Compound; System; Functional; Remark; Result
hydroxylated α-Al2O3(0001), with 15.3 bridging OH per nm²; "surface O atom (bonded to H and 2 Al; accepting an H bond from O; level with the surface's top heavy atom; one of 21 alike)"; r2SCAN+rVV10; -; "bond length O-H 0.96 Å; shortest bond length O-Al 1.83 Å; longest bond length O-Al 1.94 Å; hydrogen-bond length from H to its acceptor (accepted from O) 2.12 Å"
hydroxylated α-cristobalite SiO2(101) (single silanols, 4.9 OH/nm²); "surface O atom (bonded to H, and to Ga of the adsorbate; accepting an H bond from O; 1.2 Å above the adsorbate-free surface's top heavy atom) beside reacted GaMe (split into GaHO (with OH from the slab, with no bond to the surface) and CH3 (on Si)), at a coverage of 0.61/nm²"; r2SCAN+rVV10; other products may be lower; "bond length O-H 0.96 Å; bond length O-Ga (to the adsorbate) 1.87 Å; hydrogen-bond length from H to its acceptor (accepted from O) 1.64 Å"
(001)-oriented monoclinic HfO2 after surface hydroxylation (7.6 × 10¹⁴ OH/cm² in bridging sites); "surface O atom (bonded to H and 2 Hf, and to Hf of the adsorbate; 0.1 Å above the adsorbate-free surface's top heavy atom) beside the adsorbed product of the step O-H* + Hf(NMe2)4 → O-Hf(NMe2)3* + HNMe2, at a coverage of 0.95/nm²"; r2SCAN+rVV10; the product may have lower forms; "bond length O-H 0.96 Å; shortest bond length O-Hf 2.15 Å; longest bond length O-Hf 2.39 Å; bond length O-Hf (to the adsorbate) 2.20 Å"
bare a-InGaZnO4; "surface O atom (bonded to H and 2 Ga; 0.4 Å below the adsorbate-free surface's top heavy atom) beside reacted EtSH (split into C2H5S (on Zn) and H (on O)), at a coverage of 0.86/nm²"; r2SCAN+rVV10; "one small patch, and a learned potential made the glass; other products may be lower"; "bond length O-H 0.97 Å; shortest bond length O-Ga 1.95 Å; longest bond length O-Ga 1.96 Å"
OH- and H-passivated Si(100)-2×1 (one of each per dimer, OH lining one side of the row and H the other); "surface O atom (bonded to H, and to Al of the adsorbate; 0.4 Å below the adsorbate-free surface's top heavy atom) beside reacted AlMe3 (split into C2H7AlO (with OH from the slab, on O) and CH3 (on Si)), at a coverage of 0.85/nm²"; r2SCAN+rVV10; other products may be lower; "bond length O-H 0.96 Å; bond length O-Al (to the adsorbate) 1.75 Å"
Ir(111), with a quarter layer of O in fcc hollows (2×2); "O atom (bonded to H and C, and to Ir of the surface; donating an H bond to O) of intact adsorbed EtOH, coverage 0.98 per nm²"; r2SCAN+rVV10; -; "bond length O-H 0.97 Å; bond length O-C 1.46 Å; bond length O-Ir (to the surface) 2.21 Å; hydrogen-bond length from H to its acceptor (donated to O) 2.06 Å; height above the adsorbate-free surface's top heavy atom 1.0 Å"
clean Mo(110); O atom (bonded to H and C, and to Mo of the surface) of intact adsorbed MeOH, at a coverage of 0.89/nm²; r2SCAN+rVV10; at best metastable, as a reacted form is lower; "bond length O-H 0.97 Å; bond length O-C 1.44 Å; bond length O-Mo (to the surface) 2.25 Å; height above the adsorbate-free surface's top heavy atom 2.4 Å"